First-principles data

tetragonal RuNi$_{3}$Al$_{4}$ (P4/mmm, no. 123) / HSE06 / density of states within about 0.2 eV of the Fermi level 0.257 states/eV per atom / shear modulus (Hill average) 97.41 GPa / Young's modulus (Hill average) 248.7 GPa / elastic constant C11 284.2 GPa / elastic constant C12 128.9 GPa / elastic constant C13 144.7 GPa
trigonal IrAlCoCu (P3m1, no. 156) / r²SCAN / density of states within about 0.2 eV of the Fermi level 0.741 states/eV per atom / mean Fermi velocity 3.210 10⁵ m/s / spin polarisation near the Fermi level -30.52 % / largest spin moment on one atom 1.581 μB
Pt5CuAl4 (P4/mmm) / LDA / density of states within about 0.2 eV of the Fermi level 0.282 states/eV per atom
rhombohedral Ge$_{6}$Si$_{3}$C (R3m, no. 160), biaxially strained by +1.2% in the (0001) plane / GFN1-xTB (tight binding) / density of states within about 0.2 eV of the Fermi level 0.100 states/eV per atom
tetragonal Cr$_{5}$Ir (P4/mmm, no. 123) / LDA / density of states within about 0.2 eV of the Fermi level 1.063 states/eV per atom / spin polarisation near the Fermi level 2.45 %
hexagonal La$_{2}$PtAs$_{2}$ (P6$_{3}$/mmc, no. 194) / r²SCAN / density of states within about 0.2 eV of the Fermi level 0.151 states/eV per atom
tetragonal HfTiCoSi$_{2}$ (I$\bar{4}$m2, no. 119) / LDA / density of states within about 0.2 eV of the Fermi level 1.126 states/eV per atom / spin polarisation near the Fermi level 16.88 % / largest spin moment on one atom 0.347 μB
trigonal Ti$_{3}$Ta$_{2}$AlC$_{2}$ (P3m1, no. 156), keeping the Zr$_{3}$Ta$_{2}$AlC$_{2}$ lattice / r²SCAN / density of states within about 0.2 eV of the Fermi level 0.478 states/eV per atom / spin polarisation near the Fermi level 22.32 %
tetragonal AgSn$_{5}$Sb$_{4}$ (I4/mmm, no. 139) / r²SCAN / density of states within about 0.2 eV of the Fermi level 0.504 states/eV per atom
orthorhombic CaMg$_{3}$La$_{2}$Ir$_{4}$ (C222, no. 21) / PBEsol / density of states within about 0.2 eV of the Fermi level 0.422 states/eV per atom
orthorhombic ordered Sn$_{0.5}$Ge$_{0.5}$InP$_{2}$ (Fmm2, no. 42) / LAK / density of states within about 0.2 eV of the Fermi level 0.078 states/eV per atom
rhombohedral ZrTiV$_{3}$Co (R3m, no. 160) / HSE06 / density of states within about 0.2 eV of the Fermi level 0.323 states/eV per atom
B2 TiNi / MS0 / density of states within about 0.2 eV of the Fermi level 1.155 states/eV per atom / mean Fermi velocity 3.692 10⁵ m/s
CoAl3 (P63/mmc), +0.75% uniaxial strain along [0001] / HSE06 / density of states within about 0.2 eV of the Fermi level 0.141 states/eV per atom / energy relative to the unstrained cell 0.706 meV/atom / uniaxial stress, positive in tension 2.220 GPa
CsTcF6 (R-3m), +1.5% biaxial strain in the (0001) plane / r²SCAN (remark: doubtful: the average over energy may be far from the value at the Fermi level itself, and can even change the other way) / density of states within about 0.2 eV of the Fermi level 1.959 states/eV per atom
tetragonal VRh (P4/mmm, no. 123), +2% strain applied along the [100] axis / r²SCAN / density of states within about 0.2 eV of the Fermi level 1.071 states/eV per atom / mean Fermi velocity 4.370 10⁵ m/s / energy relative to the unstrained cell 5.258 meV/atom / uniaxial stress, positive in tension 6.270 GPa
orthorhombic V$_{2}$MoSi (Ama2, no. 40) / SCAN / density of states within about 0.2 eV of the Fermi level 0.705 states/eV per atom
tetragonal La$_{2}$Pd$_{2}$Tl (P4/mbm, no. 127), at a pressure of 4.5 GPa / HSE06 (remark: doubtful) / density of states within about 0.2 eV of the Fermi level 0.326 states/eV per atom
cubic NbAlF$_{3}$ (Pm$\bar{3}$m, no. 221) / r²SCAN / density of states within about 0.2 eV of the Fermi level 1.303 states/eV per atom
orthorhombic MgSc$_{3}$S (Cmcm, no. 63) / TM / density of states within about 0.2 eV of the Fermi level 0.865 states/eV per atom
TiCrP8 (C2) / MS-PBEl / density of states within about 0.2 eV of the Fermi level 0.342 states/eV per atom / spin polarisation near the Fermi level -48.70 % / largest spin moment on one atom 1.487 μB
monoclinic WCo$_{4}$Au$_{4}$ (Cm, no. 8), keeping the WCo$_{4}$Rh$_{4}$ lattice / HSE06 / density of states within about 0.2 eV of the Fermi level 0.288 states/eV per atom / spin polarisation near the Fermi level 18.18 % / largest spin moment on one atom 1.984 μB
monoclinic Ti$_{2}$CoAl$_{5}$ (C2/m, no. 12) / HSE06 / density of states within about 0.2 eV of the Fermi level 0.368 states/eV per atom / shear modulus (Hill average) 71.55 GPa / Young's modulus (Hill average) 179.7 GPa / Poisson's ratio (Hill average) 0.256 / longitudinal speed of sound in a polycrystal 7.364 km/s / transverse speed of sound in a polycrystal 4.217 km/s
orthorhombic FeNi$_{5}$ (Cmmm, no. 65), +3% strain applied along the [001] axis / r²SCAN / density of states within about 0.2 eV of the Fermi level 0.704 states/eV per atom / spin polarisation near the Fermi level -59.57 % / largest spin moment on one atom 3.100 μB